Simulation summary

We ran a learned potential, which relaxed it where DFT didn't on PtYGe (P$\bar{6}$m2, No. 187) and found that its relaxed volume (MLIP only) is 19.29 A^3/atom, its formation energy E$_f$ from a purely MLIP-based relaxation is -1.156 eV atom⁻¹ and its MLIP hull distance at the MLIP-optimized geometry is 49 meV/atom.

When Li3SrCo2Ga6 (P6/mmm) is calculated with a learned potential, which relaxed it where DFT didn't, the relaxed volume (MLIP only) is 15.59 A^3/atom, the formation energy E$_f$ from a purely MLIP-based relaxation is -0.259 eV atom⁻¹ and the MLIP hull distance at the MLIP-optimized geometry is 122 meV/atom.

We ran a learned potential, which relaxed it where DFT didn't on KNaO (P-43m) and found that its relaxed volume (MLIP only) is 17.55 A^3/atom, its formation energy E$_f$ from a purely MLIP-based relaxation is -1.250 eV atom⁻¹ and its MLIP hull distance at the MLIP-optimized geometry is 61 meV/atom.

We ran the learned potential PET-OMATPES, at its own relaxed structure and not DFT's on NiRuP (P4/nmm) and found that its relaxed volume (MLIP only) is 11.75 A^3/atom, its formation energy E$_f$ from a purely MLIP-based relaxation is -0.487 eV atom⁻¹ and its MLIP hull distance at the MLIP-optimized geometry is 113 meV/atom.